Calculated properties

r2SCAN run on Ca6RuPd2 (space group P-62m) finished: shear modulus = 19 GPa, Young's modulus = 49 GPa
r2SCAN run on Cr4O3(AsO4)2 (space group P-1) finished: shear modulus = 87 GPa, Young's modulus = 219 GPa
r2SCAN run on La2Ru2Sn (space group C2/c) finished: shear modulus = 27 GPa, Young's modulus = 74 GPa
r2SCAN run on PdPt3Pb4 (space group P63/mmc) finished: shear modulus = 33 GPa, Young's modulus = 90 GPa
r2SCAN run on Ti3Co4Be7Si (space group R-3m) finished: shear modulus = 104 GPa, Young's modulus = 253 GPa
r2SCAN run on strontium ferrate(VI) (SrFeO4) (space group I41/a) finished: shear modulus = 28 GPa, Young's modulus = 74 GPa
r2SCAN run on GdGa15As16 (space group I-43m) finished: shear modulus = 37 GPa, Young's modulus = 94 GPa
r²SCAN+rVV10 run on plumbous oxide (PbO) (space group Aem2) finished: shear modulus = 15 GPa, Young's modulus = 39 GPa
r2SCAN run on ordered Hf0.75Ti0.25B2O5 (space group P1) finished: shear modulus = 142 GPa, Young's modulus = 353 GPa
r2SCAN run on Hf3Al3C5 (space group P63/mmc) finished: shear modulus = 174 GPa, Young's modulus = 411 GPa
r2SCAN run on Pd5InTe2 (space group I4/mmm) finished: shear modulus = 24 GPa, Young's modulus = 61 GPa
r2SCAN run on Lu3AlO6 (space group R-3) finished: shear modulus = 80 GPa, Young's modulus = 209 GPa
r²SCAN+rVV10 run on Na17Li3H2(CH3)2(CN2)8 (space group P1) finished: shear modulus = 22 GPa, Young's modulus = 54 GPa
r²SCAN+rVV10 run on Ca2BiI (space group R-3m) finished: shear modulus = 16 GPa, Young's modulus = 41 GPa
r2SCAN run on Ta8SbS (space group P4mm) finished: shear modulus = 65 GPa, Young's modulus = 169 GPa
r2SCAN run on ZnBeSe2 (space group Pna21) finished: shear modulus = 41 GPa, Young's modulus = 103 GPa
r2SCAN run on CsSc8Al2N3Te2 (space group P4/mmm) finished: shear modulus = 44 GPa, Young's modulus = 105 GPa
r²SCAN+rVV10 run on HgSn10As30 (space group R-3m) finished: shear modulus = 21 GPa, Young's modulus = 54 GPa
PBEsol run on Th4HfGe3 (space group I4/mcm) finished: shear modulus = 28 GPa, Young's modulus = 76 GPa
r2SCAN run on Sc2Ti2O5Se2 (space group I4/mmm) finished: shear modulus = 39 GPa, Young's modulus = 91 GPa
r2SCAN run on Hf12PbGe4C6Bi (space group P-6) finished: shear modulus = 93 GPa, Young's modulus = 231 GPa
r2SCAN run on Mg3BiN (space group P63/mmc) finished: shear modulus = 48 GPa, Young's modulus = 118 GPa
r2SCAN run on NaCo3Se3 (space group P63/m) finished: shear modulus = 17 GPa, Young's modulus = 44 GPa
r2SCAN run on Sn5O6 (space group P-1) finished: shear modulus = 22 GPa, Young's modulus = 53 GPa
r2SCAN run on BiZr3N2 (space group P63/mmc) finished: shear modulus = 65 GPa, Young's modulus = 171 GPa
r2SCAN run on LiMg3Pd8Sn4 (space group Pm-3m) finished: shear modulus = 39 GPa, Young's modulus = 106 GPa
PBEsol run on LuTi2N2 (space group Immm) finished: shear modulus = 127 GPa, Young's modulus = 306 GPa
r²SCAN+rVV10 run on Be7P3ON9 (space group Pmc21) finished: shear modulus = 192 GPa, Young's modulus = 453 GPa
r2SCAN run on BeGa2O4 (space group Pnma) finished: shear modulus = 115 GPa, Young's modulus = 293 GPa
r²SCAN+rVV10 run on BaAgAsS3 (space group P21/c) finished: shear modulus = 18 GPa, Young's modulus = 47 GPa
r²SCAN+rVV10 run on Ba3Sn2(BO3)3Br (space group C2221) finished: shear modulus = 22 GPa, Young's modulus = 57 GPa
r2SCAN run on ordered Cs0.5Rb0.5Hf2Zr2N5 (space group P2/m) finished: shear modulus = 95 GPa, Young's modulus = 240 GPa